DFT results

r2SCAN+rVV10 with HSE06 band edges gives P63/mmc Co(0001) on Pnma SrCO3(100) (remark: this method failed a lab check: a barrier's change between two metals on one substrate) an n-type Schottky barrier height of 2.71 eV and a p-type Schottky barrier height of 3.70 eV.
r2SCAN with HSE06 band edges gives Ni2Si on Si(110), with segregated Au (remark: this method failed its lab check) an n-type Schottky barrier height of 0.51 eV and a p-type Schottky barrier height of 0.60 eV.
r2SCAN+rVV10 with HSE06 band edges predicts that Pb (100)/1L-PtSe2 (remark: this method failed a lab check: a barrier's change between two contacts, against spectra) has an n-type Schottky barrier height of 0.648 eV and a p-type Schottky barrier height of 1.093 eV.
r2SCAN+rVV10 with HSE06 band edges gives orthorhombic Ti6Ge5 (010) on top of monoclinic InTaO4 (110) (remark: this method failed a lab check: a barrier's change between two metals on one substrate) an n-type Schottky barrier height of 1.23 eV and a p-type Schottky barrier height of 4.13 eV.
r2SCAN+rVV10 with HSE06 band edges gives the TiN (001)–AlN (10−10) interface an n-type Schottky barrier height of 2.38 eV.
r2SCAN+rVV10 with HSE06 band edges gives Fd-3m Bi2Ru2O7(111) on P63/m Si3N4(0001) (remark: this method failed a lab check: a barrier's change between two metals on one substrate) an n-type Schottky barrier height of 5.06 eV and a p-type Schottky barrier height of 0.73 eV.
r2SCAN with HSE06 band edges gives the Si (111)/PtTe interface (remark: this method failed its lab check) an n-type Schottky barrier height of 0.65 eV and a p-type Schottky barrier height of 0.47 eV.
r2SCAN with hybrid band edges predicts that the amorphous Nb2Ti2O9/InGaAs2 interface (remark: a learned potential made the glass; this method failed its lab check) has a conduction band offset (Nb2Ti2O9 minus InGaAs2) of 1.49 eV and a valence band offset (barrier for holes from InGaAs2 into Nb2Ti2O9) of 3.151 eV.
r2SCAN+rVV10 with HSE06 band edges predicts that CrB-type TaB (010) on top of orthorhombic ZrGeTe4 (010) (remark: this method failed a lab check: a barrier's change between two metals on one substrate) has an n-type Schottky barrier height of 0.24 eV and a p-type Schottky barrier height of 0.40 eV.
r2SCAN+rVV10 with HSE06 band edges gives hexagonal PtSb (10-10) on top of orthorhombic InS (100) (remark: this method failed a lab check: a barrier's change between two metals on one substrate) an n-type Schottky barrier height of 0.03 eV and a p-type Schottky barrier height of 1.86 eV.
r2SCAN with HSE06 band edges gives the c-BN (001)/Ru2Si interface (remark: this method failed its lab check) an n-type Schottky barrier height of 3.36 eV and a p-type Schottky barrier height of 2.42 eV.
r2SCAN+rVV10 with HSE06 band edges predicts that Cd(0001) on ZrO2(110) (polar orthorhombic hafnia structure) has an n-type Schottky barrier height of 1.96 eV.
r2SCAN with HSE06 band edges gives CaBi2 on Ge(001) (remark: this method failed its lab check) an n-type Schottky barrier height of 0.32 eV and a p-type Schottky barrier height of 0.33 eV.
r2SCAN+rVV10 with HSE06 band edges predicts that the Au (001)–AlN (10−10) interface has an n-type Schottky barrier height of 3.30 eV.
r2SCAN+rVV10 with HSE06 band edges gives cubic Ir (111) on top of cubic SiC2N4 (111) (remark: this method failed a lab check: a barrier's change between two metals on one substrate) an n-type Schottky barrier height of 2.96 eV and a p-type Schottky barrier height of 2.60 eV.
r2SCAN with HSE06 band edges predicts that the Si (001)/PdSi interface, with S segregated at the interface (remark: this method failed its lab check) has an n-type Schottky barrier height of 0.60 eV and a p-type Schottky barrier height of 0.52 eV.